DFT results

rev-vdW-DF2 gives NO-covered Rh(211) (lateral cell area: 1.07 nm²) an average adsorption energy per adsorbate at a coverage of 13.1 nm⁻² (negative if bound) of -2.27 eV, an average adsorption energy per adsorbate at a coverage of 14.1 nm⁻² (negative if bound) of -2.16 eV and an average adsorption energy per adsorbate at a coverage of 16.9 nm⁻² (negative if bound) of -1.76 eV.
hybrid DFT (HSE06) gives the Ga_Si–N_O complex in α-quartz silica (charge 0, spin 1, about C1 symmetry, nucleus: O with 2 Si at 1.59 to 1.62 Å, 2.63 Å from the atom with the most spin) a PAW-sphere p spin population of the atom of 0.028 electrons.
r2SCAN-D4//PBE0-D3(BJ) predicts that the gas-phase reaction Ge(CH2tBu)Cl3 → GeCl3 + CH2tBu has a bond dissociation enthalpy at 298 K of 288.2 kJ/mol.
TASK on r2SCAN geometries predicts that Si (Fd-3m) doped with 1.56 at.% substitutional Tl (7.7×10²⁰ cm⁻³) (periodically repeated neutral dopants, lattice constants fixed at the undoped r2SCAN values, no SOC) (remark: the same calculation in HSE06 missed its lab check) has a calculated doped-minus-undoped band gap difference using the host-like band edges of -0.200 eV.
HSE06 on r2SCAN geometries gives an O atom (bonded to 2 In and 2 Zn; 2.70 Å from the defect) at interstitial H (charge -1; as H on metal; nearest metals Zn at 1.7 Å, In at 1.8 Å, Zn at 2.6 Å, Ga at 3.2 Å and Zn at 3.2 Å) in amorphous phase of In-Ga-Zn-O with 1:1:4 cation stoichiometry (remark: such values missed their lab check; a learned potential made the glass; usually not the lowest form at this charge) a ¹⁷O quadrupolar coupling constant C_Q of -2.97 MHz.
RPBE//rev-vdW-DF2 predicts that the reaction HN(CH3)2* → N(CH3)2* + H* on W(110) (remark: not checked against measurements) has an energy of reaction with all species adsorbed separately of -0.49 eV.
ωB97M-V/C-PCM//B3LYP-D4 predicts that H2PO4⁻-mediated Si–O bond scission in the SiO2 model cluster SiF3-OSiH3 in water (associative attack at 1 molar etchant, with 3 more water molecules included explicitly) (remark: this method missed its lab check) has a Gibbs free energy of activation ΔG‡ at 25 °C for the greatest climb from the reactants or any previously reached minimum of 28.5 kJ/mol and a log10 of the reaction rate per bond in 1/s from the Eyring equation at 25 °C with 1 M etchant of 7.8.
DFT-LDA predicts that polar orthorhombic (Pca21) HfO2 with Al on 6.25% of the cation sites, Ce on 3.12% of the cation sites and compensating vacancies on 1.56% of the O sites (stress-free, one quasi-random Hf29Al2CeO63 cell, lowest unconstrained path found for polarization reversal in 32 formula units) (remark: not checked against measurements) has an activation barrier for ferroelectric switching of 37.4 meV per formula unit.
r2SCAN+rVV10 predicts that a free-standing (211) film of 2 cation layers cut from antipolar orthorhombic (Pbca) ZrO2 (indexed on a 10.1 × 5.3 × 5.1 Å cell, bare) (remark: this method missed its lab check; it may have no barrier to the lower form; only metastable) has a Δd_1,2/d_bulk (cation layers counted from the surface, average of both surfaces) of 0.5 %.
ωB97X-D3(BJ) gives the insertion channel of the gas-phase SiF2 + TiI4 reaction leading to Ti(SiF2I)I3 an activation entropy at 298 K and 1 bar relative to the separated reactants on the singlet surface of -144.6 J/(mol K) and a ZPE contribution to ΔH‡ relative to the separated reactants on the singlet surface of 1.8 kJ/mol.
LAK on r2SCAN geometries predicts that an O atom (bonded to 2 In and 1 Zn at 1.94 to 2.11 Å) in reduced-density amorphous InGaZnO4 (ρ = 4.75 g cm⁻³) (pristine structure from quench run 6) (remark: such values missed their lab check; a learned potential made the glass) has a ¹⁷O quadrupolar coupling constant C_Q of 5.17 MHz.
RPBE//r2SCAN+rVV10 predicts that the etch step HF(g) → F (on 1 Al) + H (on 1 O) (HF splitting its H-F bond, starting over Al and O) on clean α-Al2O3(0001) (A = 1.37 nm² per surface cell) (remark: not checked against measurements) has a reaction energy from the separated reactants to the product of -2.06 eV.
RPBE ΔSCF on r2SCAN+rVV10 geometries predicts that a surface Ru atom (bonded to 9 Ru, and to N of the adsorbate; 0.1 Å above the adsorbate-free surface's top heavy atom; one of 3 alike) beside intact adsorbed SiH(NMe2)3 on bare (0001)-oriented ruthenium surface (at a coverage of 0.99/nm²) (remark: its lab check passed, but had no case like this; at best metastable, as a reacted form is lower) has a Ru 3d5/2 core-level binding energy (CLBE, Fermi-level reference, aligned to one measured peak) of 279.82 eV and a Ru 3d5/2 chemical shift referenced to the substrate's own Ru 3d5/2 line of -0.17 eV.
B2GP-PLYP-D3(BJ)//ωB97X-D3(BJ) gives H⁻ formation from gaseous CHF2CF2 by electron-induced ion-pair dissociation, leaving C2F4⁺ (parent molecule: 1,1,2,2-tetrafluoroethyl radical) (remark: not checked against measurements) a thermodynamic energy threshold E_thr at 0 K of 11.49 eV.
RPBE//rev-vdW-DF2 gives HCl on Al-terminated θ-CuAl2(001) with 13.7 preadsorbed O atoms per nm² (lateral cell area: 1.46 nm²) (remark: the same calculation in rev-vdW-DF2 missed its lab check on clean surfaces; the surface itself rearranges; the layer rearranges into a lower form than its reference; an adsorbed state may be short-lived; the layer has a lower arrangement that the search missed; may include a further rebuilding of the surface) an E_ads (negative if bound) of 0.74 eV.
scalar-relativistic MP2 predicts that a pair of neutral Mg and Pd atoms in vacuum (lowest electronic state found, head-on collision, vs. center-of-mass energy) (remark: not checked against measurements; less sure, as one determinant describes the pair poorly) has a r_min(E = 1000 eV) of 0.510 Å.